DFT results

When the gas-phase dissociative electron attachment e⁻ + HfCp2Br → HfCp2 + Br⁻ is calculated with ωB97M-V//ωB97X-D3(BJ) (remark: not checked against measurements; a ground state's spin is unsure), the thermochemical threshold E_th(0 K) is 1.57 eV.

When gaseous InF2 (name: indium difluoride) is calculated with CCSD(T)//ωB97X-D3(BJ) (remark: not checked against measurements), the VIE is 10.07 eV, the AIE is 9.01 eV, the VEA is 2.82 eV, the adiabatic electron affinity (AEA) is 3.22 eV and the anion VDE is 3.61 eV.

We ran r2SCAN on Mo(Pd) Σ3 (112)/[1-10] symmetric tilt grain boundary, bcc Mo host with Pd at the boundary (A = 0.73 nm² per solute) (remark: not checked against measurements) and found that its surface binding energy of the solute relative to a substitutional site in bulk Mo, negative for binding, at the most stable site on either fracture surface is -1.63 eV.

When interstitial molecular O2 in amorphous Ga2O3 (void-adjacent site where it sits as triplet O2 in charge state 0, neither O bonded to a metal) is calculated with HSE06 (remark: a learned potential made the glass; not checked against measurements, and a related check on crystals missed; one site in one model), the effective Hubbard correlation energy U of the defect is 0.33 eV.

We ran RPBE on an isolated Ta adatom on Ru(0001) (remark: the same calculation in r2SCAN+rVV10 missed its lab check on barriers) and found that its activation energy for adatom hopping along the easiest direction is 0.507 eV.

We ran B2GP-PLYP-D3(BJ)//ωB97X-D3(BJ) on gaseous Mo(NtBu)(OH)2 (name: (tert-butylimido)dihydroxomolybdenum) (remark: a ground state's spin is unsure) and found that its singlet–triplet electronic energy gap (E_T − E_S) is 0.20 eV.

When an O atom (bonded to 1 In and 2 Ga; 3.73 Å from the defect) at interstitial H (charge -1; as a hydroxyl; nearest metals Zn at 2.5 Å, Zn at 2.5 Å, In at 2.6 Å, Ga at 2.7 Å and Ga at 2.9 Å) in amorphous InGaZnO4 of low density (5.53 g/cm³) is calculated with HSE06 on r2SCAN geometries (remark: such values missed their lab check; a learned potential made the glass; metals trap two of the electrons, and in HSE06 such forms are almost never as stable as charge +1), the C_Q (e²qQ/h) of ¹⁷O is 5.08 MHz.

When hydrogen interstitial close to the amorphous HfO2/amorphous SiO2 interface (within amorphous SiO2, 2.5 Å off interface 2, attached to 1 O in charge state q = +1, to 1 Si in charge state q = -1) is calculated with r2SCAN (remark: one site in one model; a metastable level in HSE06; includes a wider rearrangement of the stack; the H stays a proton, with its electrons on the stack's own atoms; the same calculation in HSE06 missed its lab check), the thermodynamic charge-state transition energy (+1/0) measured from the valence band top of amorphous HfO2 is 4.14 eV.

We ran HISS on V_Si near the Si3N4/Si(001) interface (3.8 Å from interface 2 into the Si, bonded to 4 Si atoms) (remark: one site in one model; includes a wider rearrangement of the stack; the same calculation in HSE06 missed its lab check) and found that its (0/-1) charge transition level above the Si VBM is 0.92 eV.

When anatase TiO2 co-doped with 1 La substituting for Ti and 1 interstitial Li per 8 formula units (stress-free P1 structure, lowest-energy arrangement identified, parent anatase axes, a ≤ b) is calculated with PBEsol (remark: the same calculation in r2SCAN+rVV10 missed its lab check; the cell is polar, so this may be a frozen ferroelectric's response), the ω_soft (E ∥ a) is 242 1/cm, the b-axis soft-mode frequency is 64 1/cm, the soft-mode wavenumber along c is 342 1/cm, the relative contribution of the soft mode to the lattice dielectric constant along a is 0.26, the Δε_soft/ε_ion along b is 0.10 and the fraction of the c-axis ionic permittivity due to the soft mode is 0.16.

We ran HSE06 on a complex of As at the Si position and interstitial H in α-quartz O2Si (space group P3221, no. 154) (spin magnetic moments of 0 and 1 μB in charge states +2 and +1, respectively) (remark: it has rearranged away from the named sites; one charge is never the lowest (negative U); the pair isn't bound at some charges) and found that its (+2/+1) thermodynamic transition level above the valence band edge is 2.91 eV and its (+2/+1) thermodynamic transition level below the conduction band edge is 4.91 eV.

When the reaction Hf(Me2amd)2* + F* + H(Me2amd)(g) → Hf(Me2amd)3* + HF(g) (Me2amd = N,N'-dimethylacetamidinate) at a top Hf atom (originally bonded to 5 F and 1 O) on amorphous-phase HfO2, θ(F) = 6.7 nm⁻² (cell area 1.19 nm²) is calculated with HSE06-D3(BJ)//r2SCAN+rVV10 (remark: not checked against measurements; a state may be metastable; crowded by its periodic images; one patch of a glass that a learned potential made; the surface is metastable, as it has a lower form), the reaction energy of the ligand's uptake is 0.04 eV.

We ran rev-vdW-DF2 on SiH* → H* + Si* on Cu(111) and found that its d(Si–H) at the transition state for the bond being cleaved is 2.04 Å, its TS imaginary mode frequency with a frozen slab (absolute value) is 429 1/cm, its net atomic Bader charges summed over the adsorbate in the transition state is 0.09 e and its zero-point energy correction to the forward activation energy is -0.07 eV.

We ran LDA on Pca2₁ Hf0.5Zr0.5O2 with 6.25% Y on cation sites, compensated by vacancies on 1.56% of O sites ((111) thin film, in-plane biaxial strain -3%, one Hf15Zr15Y2O63 quasirandom supercell, homogeneous ferroelectric switching along the Pbcm path in which O²⁻ penetrates the cation planes) (remark: the same calculation in r2SCAN+rVV10 missed its lab check; real films switch at far lower fields) and found that its ideal coercive field from the steepest point of the switching energy profile, forward is 14.5 MV/cm and its intrinsic coercive field from the maximum slope of the switching path, backward is 13.8 MV/cm.

We ran B3LYP-D4/C-PCM on the first intermediate in the aqueous oxidation of the Si-Ge bond of Si(OH)3-GeH3 (a cluster model of SiGe) by peracetic acid (3 further explicit waters, etchant at 1 mol/L, multistep oxidation; at this point: adduct) and found that its internuclear distance of the scissile Si–Ge bond to the leaving group is 2.428 Å.

We ran RPBE//r2SCAN+rVV10 on the reaction Al* + 3 F* + 2 HNMe2(g) → Al vacancy + AlF(NMe2)2(g) + 2 HF(g) at a top Al atom (originally bonded to 3 O and 3 F) on fluorinated α-Al2O3(0001) with 15.3 F/nm² (cell area 1.37 nm²) (remark: r2SCAN+rVV10 missed its lab check on which materials etch) and found that its ΔE_overall per atom removed is 4.55 eV.